First-principles data

The (001) face of zinc titanium nitride (ZnTiN2) (P21) was studied in r2SCAN+rVV10, where its surface energy per unit area equals 1.8 J/m^2. Within r2SCAN, the (010) face of Cu8PbSi3Se12 (P1) is found to have a surface energy per unit area of 0.2 J/m^2. Within r2SCAN, the (10-10) face of Ga8In9Cu18TlO36 (P-3m1) is found to have a surface energy per unit area of 0.7 J/m^2. Within r2SCAN, the (100) face of CsCl-type OsHf is found to have a surface energy per unit area of 3.0 J/m^2. The (100) face of manganese aluminum silicide (MnAlSi) (P4/nmm) was studied in r2SCAN, where its surface energy per unit area equals 1.7 J/m^2. Within r2SCAN, the (10-14) surface of WPN (P63mc) (remark: may be polar) is found to have a surface energy per unit area of 2.2 J/m^2. The (100) face of RhSiP (Pmn21) was studied in r2SCAN, where its surface energy per unit area equals 1.5 J/m^2. The (10-17) face of chromium titanium nitride (CrTiN2) (R-3m) was studied in r2SCAN, where its surface energy per unit area equals 1.9 J/m^2. Within r2SCAN, the (110) surface of Ni4Rh (I4/m) is found to have a surface energy per unit area of 2.6 J/m^2. The (0001) face of intermetallic Ti2W (P-3m1) was studied in r2SCAN, where its surface energy per unit area equals 2.2 J/m^2. Within r2SCAN+rVV10, the (100) face of V2Pt2K2OS7 (Pmn21) is found to have a surface energy per unit area of 0.2 J/m^2. The (100) face of Ca3SiO (Pm-3m) was studied in PBEsol, where its surface energy per unit area equals 1.0 J/m^2. Within r2SCAN, the (010) face of sodium lithium aluminum oxide (Na10LiAl11O22) (Cm) is found to have a surface energy per unit area of 1.4 J/m^2. Within r2SCAN, the (110) face of indium chromium oxide (In2Cr3O12) (P213) (no spin) (remark: perhaps lowered by a distortion) is found to have a surface energy per unit area of 0.6 J/m^2. Within r2SCAN, the (100) face of magnesium palladium silicide (Mg3Pd13Si2) (P4/mmm) is found to have a surface energy per unit area of 1.6 J/m^2. The (3-1-24) face of lead technetium sulfide (Pb13TcS14) (R-3) was studied in r2SCAN+rVV10, where its surface energy per unit area equals 0.4 J/m^2. The (101) face of δ′-Ti2N (I41/amd) was studied in r2SCAN, where its surface energy per unit area equals 2.6 J/m^2. The (011) face of Cd21Se22S (P-1) was studied in r2SCAN, where its surface energy per unit area equals 0.2 J/m^2. Within r2SCAN+rVV10, the (010) face of cesium strontium fluoride (Cs2SrF4) (Cmce) is found to have a surface energy per unit area of 0.3 J/m^2. Within r2SCAN+rVV10, the (210) face of B4As3P (Pmn21) is found to have a surface energy per unit area of 1.5 J/m^2. The (110) face of gallium telluride (Ga2Te5) (I4/m) was studied in r2SCAN+rVV10, where its surface energy per unit area equals 0.3 J/m^2. The (02-21) face of intermetallic LuNi3Cu2 (R3m) (no spin) was studied in r2SCAN, where its surface energy per unit area equals 2.0 J/m^2. The (001) face of tetragonal Nb5Ge3 was studied in r2SCAN, where its surface energy per unit area equals 2.0 J/m^2. The (001) face of strontium iridium silicide (SrIrSi4) (Pmma) was studied in PBEsol, where its surface energy per unit area equals 0.8 J/m^2.